DFT results

Calculations on La2Ru2GaSi (space group P4mm) (in the La2Ru2SnSi lattice) with HSE06 yield an electronic density of states near the Fermi level (within about 0.2 eV) of 0.726 states/eV per atom.
With rVV10, we obtain for Cu3AsTe4 (space group I-42m) (+1.5% shear strain between [110] and [001]) an electronic density of states near the Fermi level (within about 0.2 eV) of 0.392 states/eV per atom.
Calculations on CaMoMnP2 (space group I-4m2) with MS-PBEl yield an electronic density of states near the Fermi level (within about 0.2 eV) of 0.541 states/eV per atom, a DOS spin polarization near EF of -8.54 % and a max. atomic spin moment ms of 2.718 Bohr magnetons.
Calculations on Pd5Ni4 (space group Immm) (under uniaxial strain of +2% in the [100] direction) with PBEsol yield an electronic density of states near the Fermi level (within about 0.2 eV) of 1.596 states/eV per atom, a DOS spin polarization near EF of -73.96 %, a max. atomic spin moment ms of 0.802 Bohr magnetons, a strain energy of 2.619 meV per atom and a stress along the uniaxial loading direction (positive for tension) of 3.148 GPa.
With r2SCAN+rVV10, we obtain for Ge3S4Te2 (space group P3m1) (biaxially strained by +0.5% in the (0001) plane) an electronic density of states near the Fermi level (within about 0.2 eV) of 0.481 states/eV per atom.
Calculations on SrMnP (space group P4/nmm) with PBEsol yield an electronic density of states near the Fermi level (within about 0.2 eV) of 0.646 states/eV per atom, a DOS spin polarization near EF of -36.06 %, a max. atomic spin moment ms of 1.545 Bohr magnetons, a MCA energy (positive for easy-axis anisotropy) of 0.101 meV per atom, a uniaxial magnetocrystalline anisotropy constant Ku (positive for easy axis) of 0.755 MJ/m³ and an orbital magnetic moment μL of the most magnetic species of 0.022 Bohr magnetons.
With vdW-DF, we obtain for NiAg3O6 (space group Cmmm) an electronic density of states near the Fermi level (within about 0.2 eV) of 0.971 states/eV per atom.
With r²SCAN, we obtain for Ir7Sn (space group Fm-3m) (in the Ir7Al lattice) (remark: doubtful: the average over energy may be far from the value at the Fermi level itself, and can even change the other way) an electronic density of states near the Fermi level (within about 0.2 eV) of 0.684 states/eV per atom.